Simulation summary

According to r2SCAN+D3, thenardite (anhydrous sodium sulfate) [#70] has a ΔE_f of -2.01 eV/atom. Experiment gives it a formation enthalpy of -1387 kJ/mol (thenardite).